Relaxed structures from a DFT study of a Ga vacancy near the interface of Al2O3 on As-terminated In0.5Ga0.5As(001)

They can include metastable forms and reference structures, such as a clean host or a free molecule. Learned potentials proposed many of the starting structures, and made any amorphous part.

A periodic cell (Al58As56Ga23H4In24O81, charge -2, net moment 1 μB), relaxed in r2SCAN:
246
Lattice="11.849 0 0 0 11.7451 0 -0.5169 -0.4714 31.2563" pbc="T T T"
As 4.06 4.733 0.119
As 1.01 0.701 0.263
H 5.269 5.625 0.34
As 8.201 7.672 0.279
As 8.45 1.816 0.374
As 10.692 4.761 0.405
As 0.69 6.454 0.472
As 3.586 9.376 0.621
As 9.737 9.592 0.64
In 6.018 2.728 1.298
In 5.907 8.695 1.542
In -0.007 2.696 1.599
Ga 2.79 11.49 1.62
Ga 8.783 11.621 1.806
Ga 2.68 5.724 1.862
Ga 9.076 5.856 1.888
In -0.032 8.557 1.888
As 4.31 1.339 2.923
As 7.442 4.281 3.012
As 10.257 1.3 3.243
As 4.29 7.162 3.158
As 7.388 10.123 3.225
As 1.52 4.099 3.274
As 1.523 10.103 3.299
As 10.239 7.235 3.51
Ga 3.014 2.722 4.606
Ga 8.79 2.792 4.563
In 5.846 5.646 4.617
In 5.778 11.661 4.594
Ga 2.944 8.619 4.664
In -0.009 5.614 4.779
Ga 8.766 8.703 4.776
In -0.075 11.564 4.76
As 1.606 1.303 6.126
As 7.432 1.331 6.087
As 10.13 4.198 6.147
As 7.394 7.166 6.142
As 4.263 10.145 6.126
As 4.303 4.184 6.156
As 1.582 7.168 6.162
As 10.152 10.134 6.232
Ga 8.78 -0.111 7.614
In -0.059 2.745 7.576
Ga 2.927 5.687 7.591
Ga 8.806 5.729 7.593
In -0.047 8.632 7.631
In 5.848 8.677 7.618
Ga 2.915 11.59 7.618
In 5.885 2.742 7.659
As 1.521 4.248 9.046
As 4.276 1.271 9.137
As 10.178 1.312 9.082
As 7.473 4.266 9.093
As 4.253 7.177 9.064
As 10.173 7.182 9.088
As 1.528 10.156 9.089
As 7.438 10.163 9.101
Ga 2.856 2.769 10.512
Ga 8.847 2.804 10.549
In -0.105 5.668 10.544
In 5.881 5.765 10.547
Ga 2.9 8.666 10.515
In -0.075 -0.132 10.582
Ga 8.827 8.702 10.552
In 5.851 11.553 10.669
As 1.487 1.399 12.039
As 7.426 1.422 12.038
As 4.244 4.25 11.97
As 1.518 7.18 11.951
As 7.443 7.256 12.001
As 10.225 4.187 12.08
As 4.269 9.994 12.085
As 10.207 10.148 12.07
Ga 2.864 -0.17 13.353
Ga 8.753 5.684 13.377
As 2.992 5.792 13.437
Ga 8.841 -0.003 13.472
In 5.85 2.88 13.61
In -0.087 8.575 13.553
In 0.028 2.873 13.716
In 5.766 8.454 13.711
As 4.179 1.252 14.85
As 7.495 10.241 14.808
As 10.036 7.101 14.915
As 1.439 10.266 14.867
As 7.293 4.572 15.042
As 10.112 1.479 15.086
As 1.568 4.16 15.415
In 5.222 6.36 15.714
In 5.83 -0.148 16.295
Ga 8.739 8.747 16.325
Ga 8.695 3.099 16.456
In 11.492 11.482 16.5
Ga 2.81 2.287 16.634
In -0.206 5.792 16.551
Ga 2.549 9.837 17.055
As 6.503 7.993 17.512
H 8.568 0.468 17.684
As 7.415 1.45 17.724
As 0.697 8.119 17.673
As 1.83 0.356 17.877
As 4.532 3.288 18.009
As 10.49 9.484 17.957
As 4.86 9.813 17.984
As 9.972 4.589 18.272
H 0.841 7.804 19.152
Al 2.909 3.976 19.453
O 1.318 4.697 19.746
O 9.52 -0.223 19.777
O 6.835 5.915 19.829
O -0.036 1.938 19.949
Al -0.227 3.734 19.871
Al 6.862 7.838 19.921
Al 8.586 5.719 19.995
Al 1.542 1.023 20.195
Al 7.455 1.751 20.162
O 6.894 9.585 20.256
O 4.379 0.4 20.368
O 8.726 7.493 20.415
Al 10.36 1.049 20.514
Al 4.477 2.087 20.457
O 9.11 2.346 20.526
Al 8.245 10.676 20.542
Al 5.495 10.827 20.514
O 3.737 5.195 20.557
O 2.585 2.506 20.71
O 6.139 2.835 20.665
O 7.018 0.178 20.862
Al 5.413 5.739 20.858
Al 2.058 5.867 21.045
O 5.375 7.505 21.071
O 1.052 -0.125 21.377
O 2.555 7.547 21.414
O 11.097 3.841 21.599
O 8.7 4.968 21.624
O 0.312 6.398 21.601
Al 9.769 8.266 21.683
O 11.467 8.893 21.882
O 9.07 9.902 21.908
Al 9.271 3.322 22.028
Al 4.086 8.32 22.001
O 4.644 10.04 21.975
O 10.438 0.753 22.297
O 4.382 2.714 22.399
Al 6.118 3.319 22.416
O 6.187 5.135 22.39
Al 1.006 7.844 22.419
Al 0.56 10.387 22.44
O 1.925 4.761 22.481
Al 2.661 3.164 22.595
Al 0.13 4.987 22.621
O 7.744 2.546 22.656
Al 7.854 5.909 22.927
O 9.225 7.178 23.002
O 1.837 9.384 23.082
Al 9.658 10.889 23.249
Al 11.36 1.869 23.331
O 1.187 2.443 23.273
Al 4.723 10.999 23.528
O 10.033 3.001 23.683
O 4.047 7.717 23.708
O 5.819 0.754 23.755
O 11.326 10.748 23.866
O 8.398 0.068 24.041
O 3.462 0.54 24.08
Al 7.376 1.523 24.055
O 1.195 7.242 24.095
O 7.03 7.093 24.2
O 6.067 3.14 24.288
O 11.361 5.176 24.293
O 6.061 10.022 24.338
Al 4.57 1.968 24.407
O 8.244 4.867 24.396
O 8.973 9.469 24.539
O 3.184 3.314 24.578
Al 8.733 7.746 24.624
Al 2.527 8.545 24.567
Al 5.344 7.179 24.766
O 3.694 9.985 24.823
Al 9.892 4.3 24.891
O -0.066 1.446 25.01
Al 7.626 10.477 24.956
Al 1.495 2.449 25.143
Al 6.629 4.58 25.122
O 5.093 5.472 25.269
Al 0.798 5.979 25.322
Al -0.18 -0.232 25.418
Al 2.955 -0.266 25.635
Al 3.561 4.623 25.778
O 7.785 1.653 25.88
O 2.483 5.948 25.921
O 9.483 6.998 25.969
Al 5.235 9.864 25.955
O 1.3 10.785 25.953
O 0.942 3.805 26.14
O 2.393 1.35 26.233
O 4.881 2.023 26.267
O 5.267 8.104 26.281
O 2.173 8.476 26.321
O 9.798 3.459 26.436
O 10.262 0.073 26.481
Al 9.436 1.677 26.616
O 7.015 10.269 26.587
O 6.786 4.069 26.773
O 4.351 11.152 26.837
Al 6.473 2.314 26.894
O 0.257 6.704 26.857
Al 10.569 7.549 27.202
O 11.095 9.258 27.247
Al 1.087 9.591 27.349
O 3.379 3.885 27.434
Al 3.411 2.068 27.501
Al 2.096 7.013 27.452
Al 1.077 3.718 27.906
Al 5.171 7.647 28.017
Al 10.548 10.823 27.977
O 3.783 6.585 28.22
Al 9.643 3.728 28.297
Al 6.71 4.873 28.342
Al 7.599 10.059 28.257
O 9.29 1.966 28.37
O 6.551 6.609 28.399
O 8.308 8.51 28.413
O 0.38 11.147 28.381
O 6.799 2.093 28.603
O 1.743 2.153 28.556
O 11.314 4.139 28.619
O 1.62 5.36 28.647
Al 4.679 11.259 28.606
O 1.717 8.469 28.662
O 4.665 9.196 28.727
O 8.973 11.136 28.683
O 8.421 4.939 28.759
O 10.304 6.789 28.807
O 4.348 1.371 28.856
Al 3.546 4.966 28.961
O 6.465 11.231 29.002
O 5.312 4.184 29.137
Al 8.4 6.889 29.084
O 2.905 11.045 29.131
Al 1.489 0.481 29.329
Al 7.951 0.827 29.273
Al -0.129 5.754 29.328
Al 3.031 9.289 29.561
Al 5.434 2.468 29.761
H 9.588 9.388 30.462

A periodic cell (Al58As56Ga23H4In24O81, charge -1), relaxed in r2SCAN:
246
Lattice="11.849 0 0 0 11.7451 0 -0.5169 -0.4714 31.2563" pbc="T T T"
As 0.96 0.733 0.237
As 7.962 2.064 0.228
As 4.155 4.697 0.199
As 8.147 7.74 0.261
As 10.695 4.839 0.411
H 5.269 5.718 0.375
As 0.714 6.515 0.515
As 3.5 9.348 0.633
As 9.64 9.697 0.637
In -0.003 2.758 1.587
In 5.819 8.716 1.579
Ga 2.685 11.461 1.618
In 5.761 2.932 1.706
Ga 8.562 0.001 1.755
Ga 2.667 5.712 1.918
Ga 9.044 5.935 1.868
In 11.723 8.617 1.915
As 4.153 1.29 3.023
As 10.127 1.377 3.116
As 7.435 4.411 3.121
As 4.231 7.177 3.198
As 7.301 10.166 3.216
As 1.47 4.115 3.313
As 1.441 10.13 3.324
As 10.177 7.272 3.528
Ga 8.746 2.823 4.601
Ga 2.913 2.726 4.694
In 5.769 5.709 4.72
Ga 2.854 8.628 4.702
In 11.636 11.622 4.696
In 5.711 11.656 4.667
In -0.072 5.645 4.81
Ga 8.698 8.741 4.791
As 1.481 1.303 6.125
As 7.385 1.351 6.099
As 4.239 4.188 6.192
As 10.089 4.211 6.177
As 1.512 7.179 6.202
As 7.344 7.213 6.182
As 4.188 10.13 6.154
As 10.094 10.166 6.218
Ga 8.734 -0.102 7.633
In -0.076 2.795 7.638
Ga 2.866 5.693 7.649
Ga 8.739 5.732 7.629
Ga 2.816 11.584 7.614
In 5.845 2.758 7.695
In 11.714 8.65 7.666
In 5.763 8.665 7.684
As 4.191 1.276 9.094
As 10.16 1.318 9.072
As 1.494 4.265 9.121
As 7.419 4.28 9.137
As 4.194 7.157 9.117
As 10.111 7.156 9.118
As 1.469 10.151 9.095
As 7.397 10.151 9.098
Ga 8.864 2.816 10.538
In -0.115 -0.131 10.594
Ga 2.962 2.85 10.584
In 5.702 5.618 10.649
In -0.043 5.805 10.64
Ga 2.732 8.585 10.562
Ga 8.742 8.655 10.572
In 5.787 11.572 10.594
As 7.453 1.365 11.938
As 1.484 1.405 12.027
As 7.337 7.177 12.02
As 4.217 10.011 11.985
As 10.155 10.105 12.037
As 10.233 4.215 12.096
As 1.638 7.082 12.127
As 4.053 4.324 12.193
Ga 2.845 -0.187 13.307
In 5.88 2.891 13.35
Ga 8.725 -0.14 13.381
Ga 8.741 5.691 13.404
In -0.009 8.593 13.416
In 5.639 8.456 13.625
In -0.112 2.686 13.708
As 4.414 1.136 14.668
As 3.766 6.94 14.805
As 7.456 10.091 14.801
As 10.126 7.094 14.853
As 1.532 10.219 14.872
As 9.993 1.245 15.033
As 7.328 4.423 15.006
As 1.115 3.553 16.004
Ga 3.341 2.511 16.277
Ga 8.876 8.707 16.277
Ga 2.997 8.754 16.253
In 5.814 11.431 16.315
Ga 8.654 2.902 16.379
In 5.48 5.812 16.42
In -0.251 11.402 16.405
In 11.522 5.777 16.66
As 1.523 1.374 17.482
As 6.652 7.957 17.525
As 0.838 7.981 17.556
As 7.356 1.353 17.747
H 8.497 0.352 17.758
As 4.729 3.613 17.867
As 10.693 9.444 17.945
As 4.789 9.591 17.903
As 9.89 4.51 18.295
H 1.114 7.724 19.028
Al 2.971 3.984 19.385
O 9.568 -0.242 19.783
O 1.369 4.693 19.753
Al -0.226 3.802 19.864
O 6.842 5.911 19.859
Al 6.898 7.844 19.924
Al 1.512 1.171 20.033
O -0.074 2.01 20.029
Al 8.594 5.715 19.99
O 4.441 0.38 20.235
Al 7.429 1.748 20.161
O 6.924 9.6 20.231
O 8.754 7.489 20.417
Al 10.35 1.066 20.523
Al 8.28 10.679 20.548
Al 5.546 10.811 20.505
O 9.083 2.337 20.556
O 2.713 2.512 20.57
O 3.779 5.174 20.559
Al 4.465 1.989 20.722
O 6.08 2.793 20.721
O 7.048 0.176 20.903
Al 5.429 5.763 20.889
Al 2.098 5.858 21.033
O 1.142 -0.125 21.134
O 5.412 7.529 21.093
O 2.603 7.539 21.395
O 11.104 3.907 21.608
O 8.697 4.975 21.626
O 0.353 6.424 21.598
Al 9.828 8.259 21.656
O -0.322 8.931 21.809
O 9.105 9.881 21.9
Al 9.299 3.349 22.033
Al 4.107 8.35 21.995
O 4.69 10.071 21.973
O 10.504 0.752 22.295
Al 0.651 10.446 22.297
O 6.195 5.143 22.421
Al 1.058 7.892 22.365
O 4.364 2.675 22.471
Al 6.147 3.337 22.462
O 1.949 4.793 22.509
Al 0.146 5.031 22.632
O 7.771 2.581 22.681
Al 2.694 3.245 22.783
Al 7.89 5.925 22.927
O 9.284 7.174 22.994
O 1.925 9.441 22.993
Al 9.742 10.858 23.221
Al 11.392 1.882 23.344
O 1.232 2.423 23.304
Al 4.784 10.994 23.543
O 5.874 0.764 23.735
O 10.08 3.027 23.692
O 4.076 7.739 23.702
O 11.429 10.741 23.791
O 8.463 0.027 24.001
Al 7.46 1.48 24.015
O 3.518 0.529 24.105
O 1.204 7.353 24.073
O 7.074 7.099 24.21
O 6.062 3.169 24.31
O 11.423 5.202 24.325
O 6.125 10.022 24.344
Al 4.618 1.948 24.437
O 8.279 4.88 24.396
Al 2.562 8.603 24.543
O 9.068 9.448 24.541
O 3.206 3.312 24.621
Al 8.808 7.726 24.626
Al 5.374 7.201 24.762
O 3.76 9.985 24.827
Al 9.931 4.331 24.914
Al 7.709 10.446 24.943
O -0.05 1.407 25.013
Al 6.646 4.628 25.107
Al 1.508 2.386 25.219
O 5.095 5.5 25.265
Al 0.793 6.139 25.304
Al -0.136 -0.288 25.381
Al 3.017 -0.29 25.661
O 7.883 1.669 25.803
Al 3.582 4.631 25.811
O 2.444 5.905 25.919
O 1.352 10.741 25.921
O 9.567 6.959 25.957
Al 5.312 9.855 25.969
O 0.961 3.668 26.249
O 2.452 1.302 26.282
O 4.929 1.966 26.261
O 5.316 8.099 26.297
O 2.235 8.443 26.308
O 9.84 3.467 26.45
O 10.309 0.033 26.464
Al 9.522 1.669 26.588
O 7.104 10.244 26.578
Al 6.543 2.326 26.77
O 6.8 4.091 26.751
O 0.286 6.733 26.894
O 4.412 11.112 26.864
Al 10.568 7.553 27.256
O 11.143 9.25 27.26
Al 1.138 9.557 27.336
O 3.502 3.858 27.445
Al 3.492 2.036 27.541
Al 2.129 6.981 27.47
Al 1.093 3.654 27.982
Al 5.197 7.616 28.03
Al 10.625 10.825 27.979
O 3.826 6.52 28.225
Al 7.696 10.002 28.241
Al 9.685 3.7 28.306
Al 6.75 4.851 28.344
O 8.43 8.448 28.338
O 9.379 1.921 28.36
O 6.896 2.012 28.429
O 6.584 6.587 28.417
O 0.465 11.135 28.363
O 1.853 2.13 28.618
Al 4.75 11.21 28.633
O 11.345 4.092 28.688
O 1.671 5.293 28.695
O 1.773 8.446 28.653
O 9.047 11.103 28.706
O 8.457 4.907 28.76
O 10.345 6.745 28.844
O 4.699 9.154 28.765
O 4.455 1.332 28.896
Al 3.611 4.89 28.976
O 6.546 11.154 28.993
Al 8.445 6.856 29.107
Al 7.996 0.792 29.204
O 5.421 4.092 29.203
O 2.973 11.031 29.167
Al 1.554 0.455 29.352
Al -0.098 5.711 29.387
Al 3.061 9.271 29.582
Al 5.667 2.352 29.711
H 9.567 9.416 30.466

A periodic cell (Al58As56Ga23H4In24O81, charge -1), relaxed in r2SCAN:
246
Lattice="11.849 0 0 0 11.7451 0 -0.5169 -0.4714 31.2563" pbc="T T T"
As 0.958 0.748 0.232
As 7.946 2.07 0.223
As 4.152 4.709 0.198
As 8.14 7.742 0.26
As 10.687 4.855 0.408
H 5.261 5.735 0.37
As 0.709 6.523 0.496
As 3.5 9.367 0.637
As 9.628 9.705 0.635
In -0.013 2.771 1.576
In 5.821 8.725 1.568
Ga 2.681 11.482 1.615
Ga 8.55 0.012 1.747
In 5.75 2.954 1.692
Ga 2.66 5.723 1.911
Ga 9.037 5.95 1.869
In 11.722 8.627 1.895
As 4.14 1.317 3.024
As 10.115 1.395 3.113
As 7.421 4.429 3.12
As 4.225 7.194 3.194
As 7.287 10.181 3.217
As 1.455 4.128 3.309
As 1.429 10.146 3.315
As 10.173 7.295 3.523
Ga 8.728 2.842 4.592
In 5.696 -0.067 4.657
Ga 2.889 2.74 4.7
In 5.767 5.733 4.724
Ga 2.844 8.647 4.69
In 11.626 11.638 4.689
In 11.761 5.659 4.8
Ga 8.691 8.762 4.787
As 1.46 1.311 6.146
As 7.366 1.373 6.094
As 4.173 10.153 6.146
As 4.214 4.219 6.188
As 10.069 4.234 6.172
As 1.492 7.202 6.189
As 7.347 7.238 6.196
As 10.077 10.195 6.221
Ga 8.71 -0.074 7.638
In 11.717 2.794 7.638
Ga 2.835 5.723 7.643
Ga 2.807 11.588 7.634
In 5.816 2.784 7.679
Ga 8.75 5.761 7.653
In 5.762 8.711 7.673
In 11.701 8.671 7.656
As 4.2 1.287 9.095
As 10.103 1.341 9.101
As 1.455 4.276 9.092
As 7.393 4.298 9.118
As 4.186 7.194 9.092
As 1.436 10.156 9.119
As 7.381 10.186 9.111
As 10.124 7.203 9.159
Ga 2.874 2.821 10.549
In -0.154 -0.111 10.615
In 5.807 -0.118 10.643
Ga 8.795 2.853 10.577
In 5.709 5.681 10.623
Ga 2.812 8.648 10.572
Ga 8.712 8.696 10.612
In -0.061 5.751 10.677
As 1.417 1.434 12.013
As 7.4 1.44 12.045
As 7.285 7.237 12.034
As 4.22 10.082 12.011
As 10.153 4.24 12.1
As 4.034 4.33 12.07
As 1.58 7.197 12.133
As 10.115 10.149 12.073
Ga 2.809 -0.128 13.312
Ga 8.672 5.737 13.413
Ga 8.776 -0.007 13.549
In 5.722 2.895 13.541
In -0.128 8.63 13.58
In -0.044 2.884 13.717
In 5.65 8.569 13.681
As 4.107 1.285 14.827
As 3.747 7.028 14.788
As 1.46 10.272 14.85
As 10.004 7.115 14.914
As 7.401 10.236 14.876
As 7.282 4.448 15.038
As 10.159 1.377 15.149
As 1.545 4.333 15.203
In 5.624 -0.203 16.344
Ga 2.883 8.81 16.269
Ga 8.775 8.768 16.324
Ga 2.659 2.519 16.467
Ga 8.683 2.959 16.456
In -0.261 5.71 16.509
In 5.368 5.74 16.493
In -0.103 -0.238 16.643
As 0.747 7.97 17.514
As 6.533 7.96 17.491
H 8.42 0.346 17.708
As 7.308 1.377 17.734
As 2.132 0.523 17.831
As 4.532 3.486 17.771
As 10.628 9.45 17.941
As 4.675 9.633 17.893
As 9.952 4.519 18.254
H 1.073 7.708 18.973
Al 2.975 3.958 19.428
O 9.576 -0.25 19.74
O 1.374 4.664 19.749
Al -0.201 3.741 19.846
O 6.855 5.883 19.821
Al 6.892 7.826 19.887
O -0.024 1.951 19.96
Al 8.61 5.695 19.965
Al 1.558 1.048 20.097
Al 7.448 1.735 20.153
O 6.923 9.591 20.185
O 4.473 0.373 20.326
O 8.747 7.471 20.399
Al 10.38 1.041 20.488
O 9.111 2.32 20.52
Al 8.296 10.66 20.506
Al 5.568 10.803 20.539
O 3.789 5.164 20.56
Al 4.49 2 20.712
O 2.707 2.515 20.689
O 6.105 2.804 20.696
O 7.082 0.159 20.9
Al 5.45 5.736 20.866
Al 2.1 5.843 21.032
O 5.427 7.501 21.076
O 1.12 -0.108 21.314
O 2.605 7.52 21.405
O 11.126 3.852 21.584
O 8.723 4.95 21.601
O 0.356 6.39 21.598
Al 9.822 8.242 21.645
O -0.329 8.893 21.846
O 9.105 9.869 21.874
Al 9.317 3.314 22.007
Al 4.123 8.313 21.991
O 4.705 10.03 21.982
O 10.478 0.729 22.274
Al 6.171 3.325 22.449
O 6.223 5.128 22.403
Al 1.055 7.848 22.389
Al 0.632 10.397 22.376
O 4.412 2.663 22.48
O 1.963 4.761 22.493
Al 0.164 4.981 22.617
O 7.784 2.548 22.65
Al 2.691 3.181 22.668
Al 7.91 5.897 22.906
O 9.275 7.158 22.981
O 1.908 9.391 23.039
Al 9.723 10.857 23.2
Al 11.401 1.838 23.32
O 1.227 2.417 23.287
Al 4.78 10.974 23.541
O 5.877 0.739 23.744
O 10.087 2.988 23.669
O 4.087 7.713 23.703
O 11.39 10.724 23.822
O 8.455 0.014 24.004
Al 7.458 1.472 24.008
O 3.517 0.511 24.092
O 1.221 7.283 24.087
O 7.079 7.054 24.222
O 6.103 3.146 24.307
O 11.427 5.161 24.306
O 6.117 9.994 24.343
Al 4.617 1.942 24.407
O 8.303 4.853 24.375
O 9.044 9.427 24.526
O 3.208 3.289 24.594
Al 8.802 7.706 24.617
Al 2.57 8.556 24.552
Al 5.381 7.178 24.765
O 3.753 9.964 24.831
Al 9.943 4.285 24.885
Al 7.697 10.431 24.938
O -0.04 1.399 25.003
Al 6.668 4.625 25.09
Al 1.524 2.393 25.179
O 5.104 5.474 25.254
Al 0.815 6.051 25.311
Al -0.139 -0.287 25.392
Al 3.009 -0.3 25.648
O 7.889 1.657 25.8
Al 3.594 4.601 25.784
O 2.479 5.895 25.93
O 1.346 10.736 25.933
O 9.562 6.955 25.957
Al 5.301 9.842 25.964
O 4.927 1.964 26.244
O 0.975 3.693 26.214
O 2.446 1.299 26.263
O 5.315 8.083 26.299
O 2.232 8.431 26.315
O 9.852 3.448 26.437
O 10.312 0.028 26.476
Al 9.52 1.656 26.587
O 7.092 10.245 26.577
Al 6.542 2.324 26.746
O 6.814 4.088 26.74
O 0.298 6.69 26.893
O 4.403 11.105 26.86
Al 10.593 7.529 27.232
O 11.144 9.231 27.26
Al 1.137 9.546 27.336
O 3.501 3.846 27.434
Al 3.492 2.025 27.515
Al 2.143 6.971 27.463
Al 1.099 3.651 27.955
Al 5.203 7.609 28.032
Al 10.616 10.805 27.98
O 3.832 6.517 28.24
Al 7.677 10.008 28.24
Al 9.687 3.697 28.285
Al 6.753 4.837 28.335
O 9.371 1.922 28.359
O 6.888 2.012 28.412
O 6.587 6.573 28.417
O 8.395 8.457 28.366
O 0.453 11.116 28.376
O 1.841 2.121 28.597
Al 4.741 11.208 28.625
O 11.348 4.091 28.668
O 1.68 5.278 28.692
O 1.771 8.433 28.656
O 9.037 11.103 28.705
O 8.461 4.9 28.755
O 10.342 6.745 28.829
O 4.699 9.148 28.766
O 4.443 1.328 28.885
Al 3.612 4.879 28.96
O 6.535 11.164 28.995
Al 8.44 6.852 29.09
Al 7.991 0.798 29.191
O 5.418 4.086 29.197
O 2.966 11.024 29.165
Al 1.547 0.451 29.337
Al -0.091 5.713 29.355
Al 3.059 9.264 29.577
Al 5.66 2.344 29.688
H 9.54 9.429 30.462

A periodic cell (Al58As56Ga23H4In24O81, net moment 1 μB), relaxed in r2SCAN:
246
Lattice="11.849 0 0 0 11.7451 0 -0.5169 -0.4714 31.2563" pbc="T T T"
As 0.958 0.72 0.245
As 7.976 2.058 0.238
As 4.165 4.702 0.213
As 8.155 7.737 0.269
As 10.702 4.842 0.423
H 5.278 5.724 0.387
As 0.723 6.513 0.522
As 3.508 9.342 0.64
As 9.649 9.694 0.639
In 0.007 2.755 1.582
In 5.834 8.717 1.57
Ga 2.695 11.459 1.616
In 5.772 2.933 1.699
Ga 8.572 -0.002 1.752
Ga 2.676 5.715 1.925
Ga 9.054 5.935 1.876
In 11.736 8.617 1.908
As 4.165 1.292 3.019
As 10.137 1.376 3.115
As 7.445 4.407 3.122
As 4.247 7.181 3.198
As 7.313 10.162 3.216
As 1.48 4.11 3.312
As 1.454 10.127 3.322
As 10.192 7.277 3.528
Ga 8.755 2.82 4.592
Ga 2.926 2.724 4.686
In 5.785 5.711 4.713
Ga 2.872 8.631 4.691
In 11.648 11.618 4.682
In 5.725 11.66 4.654
In -0.062 5.642 4.797
Ga 8.714 8.743 4.784
As 1.495 1.294 6.118
As 7.398 1.347 6.096
As 4.206 10.133 6.146
As 4.251 4.192 6.186
As 10.1 4.209 6.168
As 1.524 7.179 6.188
As 7.371 7.208 6.179
As 10.109 10.167 6.216
Ga 8.749 -0.102 7.623
In -0.076 2.777 7.61
Ga 2.876 5.701 7.625
Ga 8.764 5.728 7.623
In -0.116 8.647 7.646
Ga 2.836 11.582 7.602
In 5.857 2.761 7.677
In 5.797 8.678 7.655
As 4.207 1.279 9.082
As 10.173 1.311 9.07
As 1.511 4.245 9.083
As 7.439 4.273 9.125
As 4.235 7.155 9.084
As 10.14 7.162 9.121
As 1.479 10.149 9.09
As 7.421 10.149 9.095
Ga 8.871 2.809 10.528
Ga 2.855 8.639 10.503
In 5.811 -0.159 10.57
In -0.101 -0.132 10.593
Ga 2.955 2.84 10.559
In 5.732 5.624 10.625
In -0.056 5.706 10.601
Ga 8.758 8.654 10.573
As 7.444 1.385 11.933
As 1.479 1.419 12.02
As 1.53 7.223 12.004
As 7.346 7.184 12.011
As 4.249 10.044 11.983
As 10.165 10.109 12.039
As 10.228 4.197 12.106
As 4.042 4.346 12.138
Ga 2.841 -0.171 13.287
Ga 8.715 -0.121 13.392
In 5.86 2.913 13.361
Ga 8.738 5.694 13.39
In -0.05 8.631 13.532
In 5.657 8.476 13.613
In -0.118 2.676 13.721
As 4.406 1.142 14.656
As 3.734 6.987 14.729
As 7.453 10.104 14.803
As 10.106 7.073 14.875
As 1.534 10.255 14.876
As 9.966 1.264 15.043
As 7.32 4.442 14.992
As 1.101 3.555 15.997
Ga 2.993 8.769 16.233
Ga 3.334 2.531 16.255
Ga 8.852 8.707 16.284
In 5.802 11.441 16.319
Ga 8.627 2.922 16.407
In 5.432 5.827 16.364
In 11.57 11.417 16.406
In 11.52 5.771 16.684
As 1.508 1.375 17.442
As 6.617 7.948 17.501
As 0.835 7.986 17.54
H 8.473 0.37 17.769
As 7.326 1.365 17.767
As 4.727 3.669 17.808
As 10.684 9.446 17.935
As 4.761 9.585 17.876
As 9.882 4.506 18.301
H 1.123 7.75 19.012
Al 2.98 3.984 19.365
O 1.372 4.687 19.749
O 9.578 -0.24 19.772
O 6.833 5.912 19.846
Al -0.223 3.802 19.871
Al 6.887 7.844 19.91
Al 1.5 1.163 19.993
O -0.079 2.012 20.014
Al 8.584 5.716 19.993
O 4.464 0.352 20.248
Al 7.41 1.751 20.192
O 6.925 9.607 20.199
O 2.736 2.475 20.442
O 8.746 7.492 20.406
Al 10.346 1.073 20.522
O 3.777 5.168 20.549
Al 8.293 10.675 20.535
O 9.071 2.339 20.557
Al 5.574 10.811 20.557
O 6.036 2.774 20.733
Al 4.431 1.95 20.769
O 7.069 0.168 20.932
Al 5.422 5.765 20.881
Al 2.098 5.851 21.03
O 1.142 -0.127 21.109
O 5.408 7.534 21.082
O 2.605 7.531 21.394
O 11.102 3.904 21.612
O 8.688 4.976 21.625
O 0.35 6.421 21.592
Al 9.827 8.253 21.652
O -0.321 8.928 21.798
O 9.106 9.876 21.89
Al 9.289 3.35 22.037
Al 4.104 8.345 22.002
O 4.705 10.061 21.996
O 10.506 0.762 22.292
Al 0.654 10.446 22.282
O 6.182 5.143 22.413
Al 1.058 7.891 22.361
O 4.312 2.68 22.482
Al 6.119 3.34 22.468
O 1.944 4.803 22.52
Al 0.137 5.038 22.637
O 7.752 2.587 22.674
Al 2.692 3.293 22.905
Al 7.878 5.925 22.93
O 9.281 7.17 22.989
O 1.929 9.441 22.984
Al 9.739 10.852 23.217
O 1.229 2.437 23.344
Al 11.385 1.889 23.355
Al 4.781 10.991 23.564
O 5.866 0.772 23.725
O 10.068 3.032 23.696
O 4.074 7.734 23.707
O 11.429 10.739 23.778
O 8.463 0.026 23.997
Al 7.458 1.476 24.008
O 3.517 0.526 24.128
O 1.198 7.358 24.072
O 7.071 7.106 24.203
O 6.039 3.174 24.311
O 11.421 5.202 24.332
O 8.266 4.879 24.399
O 6.128 10.036 24.362
Al 4.618 1.938 24.466
Al 2.558 8.603 24.546
O 9.07 9.448 24.535
Al 8.807 7.726 24.622
O 3.211 3.319 24.674
Al 5.374 7.203 24.769
O 3.759 9.979 24.837
Al 9.922 4.338 24.921
O -0.073 1.396 25.024
Al 7.717 10.449 24.956
Al 6.64 4.62 25.12
Al 1.481 2.367 25.264
O 5.096 5.505 25.284
Al 0.782 6.153 25.309
Al -0.148 -0.306 25.378
Al 3.013 -0.301 25.679
O 7.88 1.667 25.797
Al 3.589 4.643 25.851
O 2.429 5.896 25.929
O 1.344 10.732 25.92
O 9.566 6.955 25.953
Al 5.318 9.853 25.984
O 2.448 1.29 26.306
O 4.933 1.954 26.28
O 0.942 3.649 26.284
O 5.321 8.097 26.305
O 2.229 8.435 26.311
O 10.296 0.016 26.464
O 9.833 3.465 26.452
Al 9.525 1.663 26.582
O 7.113 10.242 26.59
Al 6.548 2.314 26.782
O 6.796 4.08 26.761
O 0.277 6.733 26.904
O 4.411 11.103 26.878
Al 10.556 7.551 27.264
O 11.139 9.246 27.265
Al 1.132 9.549 27.34
O 3.505 3.852 27.469
Al 2.121 6.976 27.479
Al 3.491 2.029 27.562
Al 1.087 3.644 28.011
Al 5.196 7.608 28.037
Al 10.624 10.821 27.984
O 3.824 6.511 28.227
Al 9.682 3.691 28.306
O 8.436 8.437 28.34
Al 7.701 9.992 28.253
O 9.381 1.91 28.356
O 6.901 2.003 28.44
Al 6.749 4.842 28.355
O 6.583 6.578 28.427
O 0.465 11.13 28.366
O 1.857 2.124 28.642
Al 4.752 11.202 28.647
O 11.337 4.085 28.709
O 1.666 5.288 28.711
O 1.771 8.441 28.659
O 9.051 11.093 28.722
O 8.457 4.897 28.768
O 4.7 9.145 28.775
O 4.459 1.323 28.912
O 10.341 6.738 28.852
Al 3.609 4.887 28.994
O 6.55 11.144 29.006
Al 8.444 6.845 29.113
Al 8.003 0.782 29.21
O 5.425 4.083 29.22
O 2.974 11.024 29.179
Al 1.553 0.444 29.362
Al -0.104 5.708 29.394
Al 3.06 9.263 29.587
Al 5.673 2.343 29.719
H 9.573 9.41 30.468
